At the scalar-relativistic LDA level, the F + Nb system (two neutral atoms in free space) (lowest electronic state found, head-on collision, by centre-of-mass energy) (remark: not checked against measurements) shows a closest-approach distance at 1000 eV of 0.4508 angstrom and a closest-approach distance at 3000 eV of 0.2952 angstrom.

According to optB88-vdW//rev-vdW-DF2, dissociation of adsorbed SiH$_{3}$I into adsorbed SiH$_{3}$ and an adsorbed I atom on Si-terminated PtSi(011) (axes b < a < c) (remark: not checked against measurements) has a reaction energy with each species adsorbed separately of -1.35 eV.

At the HISS level, interstitial H near the interface of Si3N4 on the polar faces of Al0.25Ga0.75N (1.7 Å into the amorphous Si3N4 from interface 1, the metal face, (0001), of Al0.25Ga0.75N against Si3N4, bonded to 1 N at charge +1, bonded to 1 Ga at charge -1, Fermi level at the VBM of Al0.25Ga0.75N, against H2 molecules) (remark: one site in one model; the H stays a proton, with its electrons on the stack's own atoms; not checked against measurements) shows a formation energy (q = 0) of 0.72 eV.

According to r2SCAN, F-doped ZnO (P63mc, 2.08% of O sites substituted, 8.8×10²⁰ cm⁻³) (periodic array of neutral dopants, at the undoped r2SCAN lattice, no spin-orbit coupling) (remark: not checked against measurements) has a folding-corrected band slope dE/dk at the Fermi surface relative to the undoped band's of 0.99, a Fermi-surface spectral weight of the unfolded band of 99 %, a contribution of fluorine orbitals to the band on the Fermi surface (FS) of 0.6 % and a contribution of the replaced host atom to the band at the Fermi surface before doping of 1.2 %.

At the rev-vdW-DF2 level, the reaction CH3OH* → CH3O* + H* on Mo/N-terminated β-Mo2N(001) (remark: this method missed its lab check) shows a barrier height from the adsorbed reactant to the transition state of 0.53 eV and an E$_{a}$,app (from the gas-phase reactant) of -0.46 eV.

At the HSE06 ΔSCF on r2SCAN geometries level, an O atom (neighbours Zn at 2.00 Å (which has 4 O), In at 2.10 Å (5 O), In at 2.11 Å (6 O), Zn at 2.13 Å (4 O); 2.59 Å from the defect) at an O vacancy (charge 0; the missing O was bonded to 2 In and 2 Zn; nearest metals In at 1.4 Å, Zn at 2.2 Å, Zn at 2.6 Å, Zn at 2.6 Å and In at 2.7 Å) in amorphous In-Ga-Zn oxide (In:Ga:Zn = 5:1:6) (remark: not checked against measurements; a learned potential made the glass) shows an O 1s core-level binding energy shift relative to the O average in the defect-free film of 0.30 eV.

According to transition-state theory on rev-vdW-DF2//r2SCAN+rVV10, the reaction Hf(NO3)4 → Hf(NO3)3* + NO3* on amorphous Al$_{2}$O$_{3}$ with 7.2 OH per 100 Å² of surface (1.11 nm² cell, gas at 10 Pa) (remark: this method missed its lab check on sticking probabilities; a lower path may exist; includes a surface proton's move; one patch of a glass that a learned potential made; other bonds change too; the slab has a lower form; with estimated vibrations) has a log k (base 10, k in s⁻¹) for the surface reaction from the adsorbed state at 250 °C of -3.3.

According to RPBE, interstitial F in Al (Fm-3m) (remark: not checked against measurements) has a formation energy relative to the most stable F site of 0.28 eV.

At the RPBE ΔSCF on r2SCAN+rVV10 geometries level, a Hf atom (bonded to 4 F) of gaseous hafnium tetrafluoride (HfF4) (isolated molecule) (remark: its lab check passed, but lacked some of these elements; less sure for a transition metal in a compound) shows a XPS chemical shift of Hf 4f7/2 vs. Hf bonded to 4 Cl in HfCl$_{4}$(g) of 0.89 eV.

According to ωB97M-V/SMD//B3LYP-D4 with no outer waters, the aqueous conversion of [Cu(SO3)(H2O)3] (square pyramidal, doublet, ligand bound by 2 O) to [Cu(SO3)(H2O)4] (trigonal bipyramidal, doublet, ligand bound by 1 S) (balanced by liquid water; ligand, in any protonation state: sulfite) (remark: not checked against measurements) has a standard Gibbs energy difference (products − reactants) at 25 °C of 24.8 kJ/mol.

At the PBEsol ΔSCF on r2SCAN+rVV10 geometries level, a Mo atom (bonded to 2 O and 2 Cl, and to O of the surface) of intact adsorbed MoO2Cl2 on Si0.5Ge0.5(100), with OH on each dimer's Si and H on its Ge, on alternate sides of the row (coverage 0.82 per nm²) (remark: its lab check passed, but had no case like this; one random arrangement of the alloy; its calibration, in a metal, may not carry over; at best metastable, as a reacted form is lower; less sure, as electrons probably drifted into a level that the hole pulls down; functionals disagree widely; less sure for a transition metal in a compound) shows a Mo 3d5/2 binding energy (referenced to the vacuum level of the adsorbate-free surface, calibrated to one measured line) of 235.74 eV.

According to LAK on r2SCAN geometries, In$_{2}$O$_{3}$ (Ia-3) doped with silicon to 9.5×10²⁰ cm⁻³ (3.12% of the indium sites) (periodic array of neutral dopants, site beside 6 O, at the undoped r2SCAN lattice, site symmetry -3, no spin-orbit coupling) (remark: not checked against measurements; another form is close in energy, and other methods may prefer it) has a ratio of free-electron concentration to dopant concentration of 1.

At the a collision-limit estimate on ωB97M(2)//PBE0-D3(BJ) level, the gas-phase reaction W(CO)5(thf) → W(CO)4(thf) + CO (thf: tetrahydrofuran) (remark: not checked against measurements) shows a log10 of the upper limit to the high-pressure-limit rate constant (s⁻¹) at 200 °C of 0.3, a log10 of the upper limit to the high-pressure-limit rate constant (s⁻¹) at 300 °C of 3.3 and a log10 of the upper limit to the high-pressure-limit rate constant (s⁻¹) at 400 °C of 5.5.

At the PBEsol ΔSCF on r2SCAN+rVV10 geometries level, a C atom (in C4H12NOSi; bonded to 2 H, N and C; one of 2 alike) of the adsorbed product of the step O-SiH2(NEt2)* + N2O → O-SiH(NEt2)(OH)* + N2 (earlier: SiH2(NEt2)2 binds at O-H and loses NEt2 as HNEt2) on α-cristobalite SiO2(101) with 4.9 single silanols per nm² (coverage 0.61 per nm²) (remark: not checked against measurements; the product may have lower forms) shows a core-level C 1s binding-energy shift (relative to C bonded to 2 H, N and C in gaseous SiH2(NEt2)2) of -0.23 eV.

At the HSE06 on r2SCAN geometries level, a Zn atom (bonded to 4 O; 3.60 Å from the defect) at interstitial H (charge -1; as H on metal; nearest metals Zn at 1.6 Å, Zn at 1.8 Å, In at 2.7 Å, Zn at 3.2 Å and Zn at 3.6 Å) in InGaZnO$_{4}$ (amorphous, quench rate = 270 K/ps) (remark: such values missed their lab check; a learned potential made the glass; the structure isn't a minimum in HSE06; usually not the lowest form at this charge) shows a ⁶⁷Zn C_Q of -16.3 MHz.

According to r2SCAN on r2SCAN+rVV10 geometries, the reaction Si-N + NH3 → Si-NH2 + H-N of one molecule with one Si-N bond in Si-rich a-SiN:H with 13 at.% H (Si$_{52}$N$_{56}$H$_{16}$ model) (lowest found in a search over such bonds) (remark: barely checked against measurements; the glass is a bond-switching model; probably about 0.2 eV too low, to judge by coupled cluster on molecules) has a saddle-point energy (isolated molecule + pristine glass taken as zero) of 0.27 eV.

According to a collision-limit estimate on ωB97M-V//PBE0-D3(BJ), the gas-phase reaction WF5(NMe2) → WF5 + NMe2 (remark: not checked against measurements; unsure, as CCSD(T) disagrees) has a log10 of the upper limit to the high-pressure-limit rate constant (s⁻¹) at 200 °C of -11.0, a log10 of the upper limit to the high-pressure-limit rate constant (s⁻¹) at 300 °C of -5.6 and a log10 of the upper limit to the high-pressure-limit rate constant (s⁻¹) at 400 °C of -1.8.

According to transition-state theory on RPBE//r2SCAN+rVV10, the etch step SF6(g) → 3 F (each on 1 Rh) + SF3 (near the surface, with no covalent bond to it), where the SF3 is held as a cation (SF6 breaking its S-F bond) on clean (111) surface of rhodium (0.99 nm² cell) (remark: not checked against measurements; its electronic state is in doubt; r2SCAN+rVV10's magnetism here may be an artefact) has a log10 of the rate per empty site in s⁻¹ for gas-phase reactant at 1 Torr crossing the barrier at 25 °C of -9.4, a log10 of the rate per empty site in s⁻¹ for gas-phase reactant at 1 Torr crossing the barrier at 250 °C of -3.5 and a log10 of the rate per empty site in s⁻¹ for gas-phase reactant at 1 Torr crossing the barrier at 600 °C of 0.0.

According to r2SCAN, Cd substituting for Si in 3C-carborundum (No. 216) has a Bader charge of the Cd atom in charge state 0 of 0.78 e, a Bader charge of the Cd atom in charge state -1 of 0.75 e and a Bader charge of the Cd atom in charge state -2 of 0.72 e.

At the ωB97M-V/C-PCM//B3LYP-D4 level, the cleavage of the silicon–bromine bond by aqueous F⁻ on a halogen-etched silicon surface modeled as a SiH$_{2}$(SiH$_{3}$)–Br cluster (3 further explicit waters, etchant at 1 mol/L, associative path) (remark: this method missed its lab check) shows a reactant-complex free energy at 25 °C, referenced to the free reactants of 34.3 kJ/mol, a ΔG(INT) vs. separated reactants (adduct, 25 °C) of -53.0 kJ/mol and a G(product complex) − G(separated reactants) at 25 °C of -64.2 kJ/mol.

At the DD-PBE0 level, an interstitial water molecule (undissociated or as an OH pair) in a-Ga$_{2}$O$_{3}$ (at a site beside a void where it rests at charge 0 as two hydroxyls, with O bonded to Ga at 1.88 Å, Ga at 1.95 Å, and O bonded to Ga at 1.99 Å, Ga at 2.03 Å) (remark: a learned potential made the glass; not checked against measurements, and a related check on crystals missed; one site in one model; includes a lasting rearrangement of the glass) shows an energy of the dissociated state (two OH groups) relative to the molecular state of -0.43 eV.

According to r2SCAN+rVV10, a full inhibitor layer of CF3COOH (bound by CF3COOH → C2OF3* + O* + ½ H2) on bare Mo(110) (1.54 nm² cell, 3.9 molecules per nm²) (remark: the first product reacted further) has an average length of the O–Mo bonds anchoring the molecules to the surface of 2.18 angstrom, an average length of the C–Mo bonds anchoring the molecules to the surface of 2.26 angstrom, a Bader charge of the largest adsorbed moiety of a molecule, averaged over the molecules of -1.19 e and a shift in the slab cell's dipole moment on inhibitor coverage, relative to the uninhibited surface (positive end towards vacuum counted as positive) of -1.21 e Å.

According to HSE06 (relaxed in HSE06), H_i defect in amorphous In-Ga-Zn oxide, cation ratio In:Ga:Zn = 2:1:3 (remark: a learned potential made the glass; not checked against measurements) has a standard deviation over sites of the lowest single-hop barrier for proton transfer to another O, charge +1 of 0.20 eV.

According to PBE0-D3(BJ)//ωB97X-D3(BJ), the gas-phase dissociative ionization e⁻ + FeCl2(CO)2 → FeCl(CO)2⁺ + Cl + 2 e⁻ (remark: not checked against measurements) has a thermochemical reaction threshold ΔE(0 K) of 11.15 eV.